compound, space group, case, method, remark, result
Cd2LaAuTe4, P2/m, -, AM05, -, mean density of states in a window of roughly ±0.2 eV centred on E_F 0.229 states/eV per atom
rutile-type ruthenium dioxide, -, +2.25% shear strain between [100] and [001], LDA, -, mean density of states in a window of roughly ±0.2 eV centred on E_F 0.570 states/eV per atom; strain energy per atom 1.878 meV atom⁻¹; shear stress 2.639 GPa
barium vanadium sulfide (BaVS3), Pm-3m, at 2 GPa, rev-vdW-DF2, -, mean density of states in a window of roughly ±0.2 eV centred on E_F 0.530 states/eV per atom; DOS spin polarization near E_F 16.51 %
A15 V3Au, Pm-3n, +0.75% biaxial strain in the (111) plane, MS-PBEl, -, mean density of states in a window of roughly ±0.2 eV centred on E_F 1.573 states/eV per atom; strain energy per atom -0.802 meV atom⁻¹; average in-plane stress (tensile positive) 0.533 GPa
PdS, P63/mmc, "+2% biaxial strain in the (0001) plane, other dimensions held", LDA, -, mean density of states in a window of roughly ±0.2 eV centred on E_F 0.518 states/eV per atom; strain energy per atom 11.35 meV atom⁻¹; average in-plane stress (tensile positive) 6.016 GPa
ZrTaMo4, Cmmm, -, MVS, -, mean density of states in a window of roughly ±0.2 eV centred on E_F 0.507 states/eV per atom
Ga4BN2As3, R3m, -, PBEsol, -, mean density of states in a window of roughly ±0.2 eV centred on E_F 0.155 states/eV per atom
RhGa2, P4/mmm, -, HSE06, -, mean density of states in a window of roughly ±0.2 eV centred on E_F 0.331 states/eV per atom; mean magnitude of the group velocity on the Fermi surface 9.490 10⁵ m/s
niobium gallium carbide MAX phase, P6_3/mmc, "+1% uniaxial strain along [0001], other dimensions held", HSE06, -, mean density of states in a window of roughly ±0.2 eV centred on E_F 0.334 states/eV per atom; strain energy per atom 1.327 meV atom⁻¹; uniaxial stress (tension positive) 3.088 GPa
TiNi6Zn, P-6m2, -, OFR2, -, mean density of states in a window of roughly ±0.2 eV centred on E_F 0.990 states/eV per atom; DOS spin polarization near E_F -34.16 %; maximum spin magnetic moment on a single atom 0.135 μB
Ta3Sb2, R-3m, -, PBEsol, -, mean density of states in a window of roughly ±0.2 eV centred on E_F 0.601 states/eV per atom
AgInSn, R3m, -, r²SCAN, -, mean density of states in a window of roughly ±0.2 eV centred on E_F 0.447 states/eV per atom; mean magnitude of the group velocity on the Fermi surface 9.930 10⁵ m/s
TiMoN2, P6_3/mmc, -, LAK, -, mean density of states in a window of roughly ±0.2 eV centred on E_F 0.421 states/eV per atom
Cu4NiAl5, P4/mmm, -, PBEsol, -, mean density of states in a window of roughly ±0.2 eV centred on E_F 0.235 states/eV per atom
TiNi5, C2/m, -, r²SCAN, -, mean density of states in a window of roughly ±0.2 eV centred on E_F 1.001 states/eV per atom
LaNi2Ge, Cmcm, -0.8% biaxial strain in the (001) plane, r²SCAN, -, mean density of states in a window of roughly ±0.2 eV centred on E_F 0.728 states/eV per atom; strain energy per atom 0.989 meV atom⁻¹; average in-plane stress (tensile positive) -1.157 GPa
Ni6In2BiSb, P-6m2, -, optPBE-vdW, -, mean density of states in a window of roughly ±0.2 eV centred on E_F 0.663 states/eV per atom
TaPd, Pm-3m, -, LDA, -, mean density of states in a window of roughly ±0.2 eV centred on E_F 1.209 states/eV per atom; mean magnitude of the group velocity on the Fermi surface 4.222 10⁵ m/s; total energy with respect to the P4/nmm structure 349.3 meV atom⁻¹
Ca3YPt4, I4/mmm, -1.5% uniaxial strain along [001], PBEsol, -, mean density of states in a window of roughly ±0.2 eV centred on E_F 0.312 states/eV per atom; strain energy per atom 1.045 meV atom⁻¹; uniaxial stress (tension positive) -1.100 GPa
MoAlO2, R-3m, at 16 GPa, rSCAN, -, mean density of states in a window of roughly ±0.2 eV centred on E_F 0.231 states/eV per atom; mean magnitude of the group velocity on the Fermi surface 7.062 10⁵ m/s
VMnFeIn, F-43m, -, r²SCAN, doubtful, mean density of states in a window of roughly ±0.2 eV centred on E_F 0.717 states/eV per atom; mean magnitude of the group velocity on the Fermi surface 2.464 10⁵ m/s; DOS spin polarization near E_F -31.50 %; maximum spin magnetic moment on a single atom 3.625 μB
CaPd5, F-43m, -, mBEEF, -, mean density of states in a window of roughly ±0.2 eV centred on E_F 0.645 states/eV per atom
NiMn2S4, C2/m, -, r²SCAN, not the ground state; doubtful, mean density of states in a window of roughly ±0.2 eV centred on E_F 0.528 states/eV per atom; DOS spin polarization near E_F -20.73 %; maximum spin magnetic moment on a single atom 2.439 μB
Cr3Al4, I4/mmm, -2.4% biaxial strain in the (001) plane, LDA, -, mean density of states in a window of roughly ±0.2 eV centred on E_F 0.530 states/eV per atom; DOS spin polarization near E_F -5.29 %; maximum spin magnetic moment on a single atom 1.574 μB